Calculated properties

## LiCrS2 in P-3m1, at 600 K
r²SCAN results
lattice thermal conductivity within one 100 nm grain (a): 5.1 W/(m K)
lattice thermal conductivity within one 100 nm grain (b): 5.1 W/(m K)
lattice thermal conductivity within one 100 nm grain (c): 1.1 W/(m K)